First-principles data

Crystal  Symmetry  Case  Functional  Remark  Result  experiment
CaAl2SiSn  P3m1  on the lattice of SrAl2SiSn  r²SCAN+SOC  -  density of states N(E) averaged over approximately EF ± 0.2 eV 0.161 states/eV per atom  -
C49 HfGe2  -  -4.5% biaxial strain in the (010) plane, other dimensions held  vdW-DF3-opt1  -  density of states N(E) averaged over approximately EF ± 0.2 eV 0.281 states/eV per atom; elastic strain energy 81.67 meV atom⁻¹; mean in-plane stress (negative in compression) -17.95 GPa  -
BaIr2Ni  R3m  -  DFT-PBEsol  -  density of states N(E) averaged over approximately EF ± 0.2 eV 1.000 states/eV per atom; average vF 1.120 10⁵ m/s; GH 42.11 GPa; Hill Young's modulus EH 112.0 GPa; elastic stiffness constant C11 312.0 GPa; elastic stiffness constant C12 131.8 GPa  -
A15 Ta3Sn  -  -  HSE12s  -  density of states N(E) averaged over approximately EF ± 0.2 eV 0.885 states/eV per atom  -
Sr3PdAl3Ge2  P-62m  -  r²SCAN+SOC  doubtful  density of states N(E) averaged over approximately EF ± 0.2 eV 0.416 states/eV per atom  -
MgSc2In  P4/mmm  -  DFT (LDA)  -  density of states N(E) averaged over approximately EF ± 0.2 eV 0.865 states/eV per atom; average vF 2.646 10⁵ m/s  -
HoCo3B2  P6/mmm  +3% uniaxial strain along [11-20], other dimensions held  PBEsol+SOC  doubtful: the cells may be in different spin or electronic states, so their differences needn't come from the stated change  density of states N(E) averaged over approximately EF ± 0.2 eV 1.240 states/eV per atom; max. abs. orbital moment on a single atom 3.175 μ_B  -
NbTaAl6  C2/m  -  DFT (r2SCAN)  -  density of states N(E) averaged over approximately EF ± 0.2 eV 0.145 states/eV per atom  -
Mn3Ge  I4/mmm  -  EV93  not the ground state  density of states N(E) averaged over approximately EF ± 0.2 eV 0.546 states/eV per atom; average vF 2.995 10⁵ m/s; spin polarisation near the Fermi level -30.31 %; maximum local spin moment 2.001 μ_B  ordered moment = 1.9 μB (D0_22, for Mn, 298 K, composition Mn3.4Ge, site II)
W2AuPd3  Pmm2  -  HISS  -  density of states N(E) averaged over approximately EF ± 0.2 eV 0.383 states/eV per atom  -
ScPtSn  P63mc  -  WC  doubtful  density of states N(E) averaged over approximately EF ± 0.2 eV 0.723 states/eV per atom  -
Ag2CuAl  P4mm  -  r²SCAN+rVV10  -  density of states N(E) averaged over approximately EF ± 0.2 eV 0.241 states/eV per atom; average vF 11.16 10⁵ m/s  -